r²SCAN+rVV10 predicts that orthorhombic NH<sub>4</sub>MgPO<sub>4</sub>·6H<sub>2</sub>O (Pmn2<sub>1</sub>, orthorhombic) has a 2p orbital population per O atom (occupied states) of 5.1 and a DOS-weighted average of E − E<sub>VBM</sub> over occupied O 2p states of -3.03 eV.
r²SCAN gives monoclinic AuLi<sub>5</sub>O<sub>4</sub> (C2/m, monoclinic) a 5d orbital population per Au atom (occupied states) of 8.8, a DOS-weighted average of E − E<sub>VBM</sub> over occupied Au 5d states of -4.02 eV, a 2p orbital population per O atom (occupied states) of 5.3 and a DOS-weighted average of E − E<sub>VBM</sub> over occupied O 2p states of -2.17 eV.
r²SCAN predicts that tetragonal Pt<sub>4</sub>Si<sub>4</sub>SrY (P4mm, tetragonal) has a 4d orbital population per Y atom (occupied states) of 2.1, a centroid of the occupied Y 4d PDOS (E<sub>F</sub> = 0) of -2.94 eV, a 5d orbital population per Pt atom (occupied states) of 9.0, a centroid of the occupied Pt 5d PDOS (E<sub>F</sub> = 0) of -4.41 eV, a 3p orbital population per Si atom (occupied states) of 2.9 and a centroid of the occupied Si 3p PDOS (E<sub>F</sub> = 0) of -4.11 eV.
r²SCAN predicts that monoclinic Nd<sub>2</sub>(HPO<sub>3</sub>)<sub>3</sub>·H<sub>2</sub>O (P2<sub>1</sub>/c, monoclinic) has a 2p orbital population per O atom (occupied states) of 5.0 and a DOS-weighted average of E − E<sub>VBM</sub> over occupied O 2p states of -2.33 eV.
r²SCAN+rVV10 gives monoclinic C<sub>14</sub>H<sub>14</sub>N<sub>4</sub>S<sub>2</sub> (P2<sub>1</sub>/c, monoclinic) a 2p orbital population per C atom (occupied states) of 2.7, a DOS-weighted average of E − E<sub>VBM</sub> over occupied C 2p states of -5.42 eV, a 1s orbital population per H atom (occupied states) of 0.7, a DOS-weighted average of E − E<sub>VBM</sub> over occupied H 1s states of -6.22 eV, a 2p orbital population per N atom (occupied states) of 3.5 and a DOS-weighted average of E − E<sub>VBM</sub> over occupied N 2p states of -4.99 eV.
r²SCAN predicts that cubic AuMg<sub>2</sub>Pd (Fm-3m, cubic) has a 4d orbital population per Pd atom (occupied states) of 9.7, a centroid of the occupied Pd 4d PDOS (E<sub>F</sub> = 0) of -2.97 eV, a 5d orbital population per Au atom (occupied states) of 9.8 and a centroid of the occupied Au 5d PDOS (E<sub>F</sub> = 0) of -5.23 eV.
r²SCAN+rVV10 predicts that triclinic C<sub>10</sub>H<sub>14</sub>N<sub>2</sub>O<sub>5</sub> (P1, triclinic) has a 2p orbital population per N atom (occupied states) of 3.5 and a DOS-weighted average of E − E<sub>VBM</sub> over occupied N 2p states of -5.89 eV.
r²SCAN predicts that monoclinic As<sub>2</sub>AuLa<sub>2</sub>O (C2/m, monoclinic) has a 5d orbital population per La atom (occupied states) of 1.6, a DOS-weighted average of E − E<sub>VBM</sub> over occupied La 5d states of -3.72 eV, a 4f orbital population per La atom (occupied states) of 0.2, a DOS-weighted average of E − E<sub>VBM</sub> over occupied La 4f states of -2.86 eV, a 5d orbital population per Au atom (occupied states) of 9.6 and a DOS-weighted average of E − E<sub>VBM</sub> over occupied Au 5d states of -5.25 eV.
r²SCAN predicts that monoclinic Au<sub>4</sub>Sc<sub>2</sub>Zn<sub>3</sub> (C2/m, monoclinic) has a 3d orbital population per Sc atom (occupied states) of 2.0, a centroid of the occupied Sc 3d PDOS (E<sub>F</sub> = 0) of -2.52 eV, a 5d orbital population per Au atom (occupied states) of 9.7, a centroid of the occupied Au 5d PDOS (E<sub>F</sub> = 0) of -5.11 eV, a 3d orbital population per Zn atom (occupied states) of 10 and a centroid of the occupied Zn 3d PDOS (E<sub>F</sub> = 0) of -7.62 eV.
r²SCAN+rVV10 gives tetragonal AuP<sub>5</sub>Sr<sub>8</sub> (I-4, tetragonal) a 5d orbital population per Au atom (occupied states) of 9.9, a DOS-weighted average of E − E<sub>VBM</sub> over occupied Au 5d states of -4.16 eV, a 3p orbital population per P atom (occupied states) of 4.9 and a DOS-weighted average of E − E<sub>VBM</sub> over occupied P 3p states of -0.90 eV.
r²SCAN+rVV10 gives triclinic C<sub>10</sub>H<sub>12</sub>FeN<sub>6</sub>O<sub>2</sub>PdS<sub>4</sub> (P-1, triclinic) a 3d orbital population per Fe atom (occupied states) of 6.1, a DOS-weighted average of E − E<sub>VBM</sub> over occupied Fe 3d states of -3.70 eV, a 4d orbital population per Pd atom (occupied states) of 9.0, a DOS-weighted average of E − E<sub>VBM</sub> over occupied Pd 4d states of -3.18 eV, a 2p orbital population per C atom (occupied states) of 2.4 and a DOS-weighted average of E − E<sub>VBM</sub> over occupied C 2p states of -6.37 eV.
r²SCAN+U gives Fe3V2W(PO4)6 (R3) a 3p orbital population per P atom (occupied states) of 1.0, a DOS-weighted average of E − E<sub>VBM</sub> over occupied P 3p states of -7.36 eV, a 2p orbital population per O atom (occupied states) of 5.1 and a DOS-weighted average of E − E<sub>VBM</sub> over occupied O 2p states of -5.18 eV.
r²SCAN+rVV10 gives tetragonal CaInLa<sub>2</sub>N (P4/mmm, tetragonal) a 5d orbital population per La atom (occupied states) of 1.9, a centroid of the occupied La 5d PDOS (E<sub>F</sub> = 0) of -1.74 eV, a 4f orbital population per La atom (occupied states) of 0.2, a centroid of the occupied La 4f PDOS (E<sub>F</sub> = 0) of -1.74 eV, a 5s orbital population per In atom (occupied states) of 1.3 and a centroid of the occupied In 5s PDOS (E<sub>F</sub> = 0) of -4.98 eV.
r²SCAN predicts that Zn2SnGeN4 (I-4) has a 4s orbital population per Ge atom (occupied states) of 1.0, a DOS-weighted average of E − E<sub>VBM</sub> over occupied Ge 4s states of -10.74 eV, a 4p orbital population per Ge atom (occupied states) of 1.2, a DOS-weighted average of E − E<sub>VBM</sub> over occupied Ge 4p states of -4.35 eV, a 2p orbital population per N atom (occupied states) of 4.5 and a DOS-weighted average of E − E<sub>VBM</sub> over occupied N 2p states of -3.00 eV.
r²SCAN gives orthorhombic B<sub>4</sub>HfV (Immm, orthorhombic) a 5d orbital population per Hf atom (occupied states) of 3.1, a centroid of the occupied Hf 5d PDOS (E<sub>F</sub> = 0) of -4.81 eV, a 3d orbital population per V atom (occupied states) of 3.8, a centroid of the occupied V 3d PDOS (E<sub>F</sub> = 0) of -2.74 eV, a 2p orbital population per B atom (occupied states) of 2.5 and a centroid of the occupied B 2p PDOS (E<sub>F</sub> = 0) of -5.57 eV.
r²SCAN predicts that tetragonal Pd<sub>6</sub>SnTi (P4/mmm, tetragonal) has a 3d orbital population per Ti atom (occupied states) of 2.6, a centroid of the occupied Ti 3d PDOS (E<sub>F</sub> = 0) of -2.78 eV, a 4d orbital population per Pd atom (occupied states) of 9.3, a centroid of the occupied Pd 4d PDOS (E<sub>F</sub> = 0) of -3.22 eV, a 5s orbital population per Sn atom (occupied states) of 1.4 and a centroid of the occupied Sn 5s PDOS (E<sub>F</sub> = 0) of -7.84 eV.
r²SCAN+rVV10 predicts that rhombohedral As<sub>2</sub>Au<sub>3</sub>K<sub>2</sub>Rb (R-3m, rhombohedral) has a 4p orbital population per Rb atom (occupied states) of 6.0, a DOS-weighted average of E − E<sub>VBM</sub> over occupied Rb 4p states of -11.99 eV, a 3p orbital population per K atom (occupied states) of 6.0, a DOS-weighted average of E − E<sub>VBM</sub> over occupied K 3p states of -14.50 eV, a 5d orbital population per Au atom (occupied states) of 9.7 and a DOS-weighted average of E − E<sub>VBM</sub> over occupied Au 5d states of -3.80 eV.
r²SCAN gives orthorhombic Mo<sub>3</sub>RuV<sub>4</sub> (Pmmm, orthorhombic) a 3d orbital population per V atom (occupied states) of 3.8, a centroid of the occupied V 3d PDOS (E<sub>F</sub> = 0) of -1.99 eV, a 4d orbital population per Mo atom (occupied states) of 5.4, a centroid of the occupied Mo 4d PDOS (E<sub>F</sub> = 0) of -2.37 eV, a 4d orbital population per Ru atom (occupied states) of 7.3 and a centroid of the occupied Ru 4d PDOS (E<sub>F</sub> = 0) of -3.20 eV.
r²SCAN gives orthorhombic CrSe<sub>4</sub>Sn<sub>2</sub> (Pbam, orthorhombic) a 3d orbital population per Cr atom (occupied states) of 4.7, a centroid of the occupied Cr 3d PDOS (E<sub>F</sub> = 0) of -2.23 eV, a 5s orbital population per Sn atom (occupied states) of 1.7, a centroid of the occupied Sn 5s PDOS (E<sub>F</sub> = 0) of -6.00 eV, a 5p orbital population per Sn atom (occupied states) of 1.8 and a 4p orbital population per Se atom (occupied states) of 4.5.
r²SCAN predicts that orthorhombic CrVZr (Imma, orthorhombic) has a 4d orbital population per Zr atom (occupied states) of 3.1, a centroid of the occupied Zr 4d PDOS (E<sub>F</sub> = 0) of -1.36 eV, a 3d orbital population per V atom (occupied states) of 3.9, a centroid of the occupied V 3d PDOS (E<sub>F</sub> = 0) of -1.18 eV, a 3d orbital population per Cr atom (occupied states) of 5.1 and a centroid of the occupied Cr 3d PDOS (E<sub>F</sub> = 0) of -1.77 eV.
r²SCAN predicts that rhombohedral Ba<sub>2</sub>GaInPt<sub>6</sub> (R-3m, rhombohedral) has a 5p orbital population per In atom (occupied states) of 2.4, a centroid of the occupied In 5p PDOS (E<sub>F</sub> = 0) of -3.14 eV, a 4s orbital population per Ga atom (occupied states) of 1.2, a centroid of the occupied Ga 4s PDOS (E<sub>F</sub> = 0) of -7.42 eV, a 4p orbital population per Ga atom (occupied states) of 2.4 and a centroid of the occupied Ga 4p PDOS (E<sub>F</sub> = 0) of -3.65 eV.
r²SCAN predicts that orthorhombic AgAu<sub>2</sub>Zn (Immm, orthorhombic) has a 4d orbital population per Ag atom (occupied states) of 9.9, a centroid of the occupied Ag 4d PDOS (E<sub>F</sub> = 0) of -4.92 eV, a 5d orbital population per Au atom (occupied states) of 9.8, a centroid of the occupied Au 5d PDOS (E<sub>F</sub> = 0) of -4.74 eV, a 3d orbital population per Zn atom (occupied states) of 10 and a centroid of the occupied Zn 3d PDOS (E<sub>F</sub> = 0) of -7.78 eV.
r²SCAN+rVV10 predicts that C14H18ClN3O4 (P-1) has a 2p orbital population per N atom (occupied states) of 3.3, a DOS-weighted average of E − E<sub>VBM</sub> over occupied N 2p states of -5.66 eV, a 3p orbital population per Cl atom (occupied states) of 5.7 and a DOS-weighted average of E − E<sub>VBM</sub> over occupied Cl 3p states of -1.03 eV.
r²SCAN+U gives KSn2MoF8 (P-1) a 3p orbital population per K atom (occupied states) of 6.0, a DOS-weighted average of E − E<sub>VBM</sub> over occupied K 3p states of -12.23 eV, a 5s orbital population per Sn atom (occupied states) of 1.7, a DOS-weighted average of E − E<sub>VBM</sub> over occupied Sn 5s states of -3.78 eV, a 5p orbital population per Sn atom (occupied states) of 0.9 and a DOS-weighted average of E − E<sub>VBM</sub> over occupied Sn 5p states of -4.05 eV.
r²SCAN predicts that GeIrTe (P21/c) has a 4s orbital population per Ge atom (occupied states) of 1.5, a DOS-weighted average of E − E<sub>VBM</sub> over occupied Ge 4s states of -8.37 eV, a 4p orbital population per Ge atom (occupied states) of 2.6, a DOS-weighted average of E − E<sub>VBM</sub> over occupied Ge 4p states of -3.31 eV, a 5d orbital population per Ir atom (occupied states) of 8.1 and a DOS-weighted average of E − E<sub>VBM</sub> over occupied Ir 5d states of -2.92 eV.
r²SCAN+rVV10 predicts that orthorhombic K<sub>2</sub>S<sub>3</sub>Zr (Cmcm, orthorhombic) has a 3p orbital population per K atom (occupied states) of 6.0, a DOS-weighted average of E − E<sub>VBM</sub> over occupied K 3p states of -13.23 eV, a 4d orbital population per Zr atom (occupied states) of 2.7, a 3p orbital population per S atom (occupied states) of 4.9 and a DOS-weighted average of E − E<sub>VBM</sub> over occupied S 3p states of -1.73 eV.
r²SCAN predicts that tetragonal CmZnAsO (P4/nmm, tetragonal) has a 4s orbital population per As atom (occupied states) of 1.7, a DOS-weighted average of E − E<sub>VBM</sub> over occupied As 4s states of -10.83 eV, a 4p orbital population per As atom (occupied states) of 4.4, a DOS-weighted average of E − E<sub>VBM</sub> over occupied As 4p states of -2.70 eV, a 2p orbital population per O atom (occupied states) of 4.8 and a DOS-weighted average of E − E<sub>VBM</sub> over occupied O 2p states of -4.33 eV.
r²SCAN+rVV10 gives orthorhombic Ag<sub>2</sub>NSr<sub>5</sub> (Fmmm, orthorhombic) a 4d orbital population per Ag atom (occupied states) of 9.9, a centroid of the occupied Ag 4d PDOS (E<sub>F</sub> = 0) of -5.14 eV, a 2p orbital population per N atom (occupied states) of 4.9 and a centroid of the occupied N 2p PDOS (E<sub>F</sub> = 0) of -2.20 eV.
r²SCAN+rVV10 gives C17H16OS (P-1) a 3p orbital population per S atom (occupied states) of 4.1 and a DOS-weighted average of E − E<sub>VBM</sub> over occupied S 3p states of -2.05 eV.
r²SCAN predicts that hexagonal SeZr (P6<sub>3</sub>/mmc, hexagonal) has a 4d orbital population per Zr atom (occupied states) of 3.2, a centroid of the occupied Zr 4d PDOS (E<sub>F</sub> = 0) of -2.88 eV, a 4p orbital population per Se atom (occupied states) of 4.4 and a centroid of the occupied Se 4p PDOS (E<sub>F</sub> = 0) of -5.10 eV.
r²SCAN gives orthorhombic FeSiTa (Cmcm, orthorhombic) a 5d orbital population per Ta atom (occupied states) of 4.2, a centroid of the occupied Ta 5d PDOS (E<sub>F</sub> = 0) of -2.85 eV, a 3d orbital population per Fe atom (occupied states) of 6.9, a centroid of the occupied Fe 3d PDOS (E<sub>F</sub> = 0) of -2.59 eV, a 3p orbital population per Si atom (occupied states) of 3.0 and a centroid of the occupied Si 3p PDOS (E<sub>F</sub> = 0) of -4.43 eV.
r²SCAN gives orthorhombic divanadium carbide (Pnma, orthorhombic) a 3d orbital population per V atom (occupied states) of 3.9, a centroid of the occupied V 3d PDOS (E<sub>F</sub> = 0) of -2.22 eV, a 2p orbital population per C atom (occupied states) of 3.3 and a centroid of the occupied C 2p PDOS (E<sub>F</sub> = 0) of -4.39 eV.